Calculated properties

According to DFT-PBEsol, ordered AlAs0.5Sb0.5 (P3m1) (-1% isotropic strain within the (0001) plane) has a strain normal to the (0001) plane of 0.498 %.